Computed values

r²SCAN+rVV10 run on orthorhombic Sr2YS3 [Fddd] finished: nearest neighbours (Y–S) = 2.80 Å, nearest neighbours (Sr–S) = 2.91 Å
DFT-r2SCAN run on monoclinic Y6BiAs2S3 [C2/m] finished: nearest neighbours (Y–S) = 2.76 Å, nearest neighbours (Y–As) = 2.86 Å, nearest neighbours (Y–Bi) = 3.02 Å
r²SCAN+rVV10 run on K2SrSnCl6 [R3] finished: nearest neighbours (Sn–Cl) = 2.82 Å, nearest neighbours (Sr–Cl) = 2.87 Å, nearest neighbours (K–Cl) = 3.07 Å
DFT-r2SCAN run on tetragonal ZrTi2AuO [P4/mmm] finished: nearest neighbours (Ti–O) = 2.07 Å, nearest neighbours (Zr–O) = 2.22 Å, nearest neighbours (Zr–Au) = 2.93 Å
r²SCAN+rVV10 run on triclinic K2NaIBr6 [P-1] finished: nearest neighbours (I–Br) = 2.67 Å, nearest neighbours (Na–Br) = 2.88 Å, nearest neighbours (K–Br) = 3.32 Å
DFT-r2SCAN run on tetragonal Sr2Au4Sn3Bi [P-4m2] finished: nearest neighbours (Au–Sn) = 2.65 Å, nearest neighbours (Au–Bi) = 2.90 Å, nearest neighbours (Sr–Au) = 3.59 Å
DFT-r2SCAN run on orthorhombic Sc2TaRu3 [Cmmm] finished: nearest neighbours (Ta–Ru) = 2.69 Å, nearest neighbours (Sc–Ru) = 2.72 Å
DFT-r2SCAN run on Ba2Sr6IrPd [Fm-3m] finished: nearest neighbours (Sr–Ir) = 2.98 Å, nearest neighbours (Sr–Pd) = 3.12 Å, nearest neighbours (Ba–Sr) = 4.31 Å